Co4Cu5 (I4/mmm) | DFT-PBEsol | E$_{form}$: 0.14 eV/atom